DFT results

Within HSE06//r2SCAN+rVV10, initially bare rutile TiO2(110), after replacing 7.8 O per nm² by S (1.15 nm^2 surface supercell) (remark: sensitive to the slab's thickness) is found to have a vacuum potential energy step change from the unmodified surface, relative to the deep-slab potential of 0.65 eV. Within rev-vdW-DF2//r2SCAN+rVV10, HF/SnO2(110) (rutile, 7.0 molecules nm⁻² adsorbed on the clean surface) (1.29 nm^2 surface supercell) (remark: sensitive to the slab's thickness) is found to have a vacuum potential energy step change from the unmodified surface, relative to the deep-slab potential of 0.49 eV. hydroxylated monoclinic ZrO2(001) with a bridging OH coverage of 7.5 per nm², in which 7.5 OH per nm² have been replaced by Cl (1.07 nm^2 surface supercell) was studied in HSE06//r2SCAN+rVV10, where its vacuum potential energy step change from the unmodified surface, relative to the deep-slab potential equals 0.96 eV. β-phase Si3N4(10-10) with 4.5 NH2 and 4.5 NH per nm² and 1.5 HF per nm² adsorbed on it (1.32 nm^2 surface supercell) was studied in rev-vdW-DF2//r2SCAN+rVV10, where its vacuum potential energy step change from the unmodified surface, relative to the deep-slab potential equals 0.18 eV. initially bare α-quartz SiO2(0001), closed by siloxane bridges, after adsorbing 4.9 HF per nm² (1.44 nm² cell) was studied in RPBE//r2SCAN+rVV10 (remark: a rebuilt layer, which a real surface needn't reach), where its vacuum potential energy step change from the unmodified surface, relative to the deep-slab potential equals 0.01 eV. a reconstruction of the F-bearing fluorinated (-111) facet of m-HfO2, after HF adsorption (1.5 molecules nm⁻²) (1.31 nm^2 surface supercell) was studied in RPBE//r2SCAN+rVV10 (remark: a rebuilt layer, which a real surface needn't reach), where its vacuum potential energy step change from the unmodified surface, relative to the deep-slab potential equals -0.26 eV. AlN(0001), with three F for every four top Al atoms, after adsorbing 1.0 HF per nm² (1.00 nm² cell) was studied in rev-vdW-DF2//r2SCAN+rVV10 (remark: a rebuilt layer, which a real surface needn't reach; the polar slab has an unscreened field), where its vacuum potential energy step change from the unmodified surface, relative to the deep-slab potential equals 0.55 eV. Within r2SCAN+rVV10, (1-102)-oriented α-Al2O3 with 8.2 HBr/nm² adsorbed on a previously adsorbate-free surface (1.22 nm^2 surface supercell) (remark: a rebuilt layer, which a real surface needn't reach) is found to have a vacuum potential energy step change from the unmodified surface, relative to the deep-slab potential of 2.83 eV. initially bare MgO(100) in which 11.4 O per nm² have been substituted by S (1.41 nm^2 surface supercell) was studied in HSE06//r2SCAN+rVV10 (remark: a rebuilt layer, which a real surface needn't reach; the slab may be too thin), where its vacuum potential energy step change from the unmodified surface, relative to the deep-slab potential equals 2.43 eV.